When the (110) facet of AgRbC2 (P4/mmm, no. 123) (18.9 Å film) is calculated with r2SCAN+rVV10, the EA is 2.4 eV.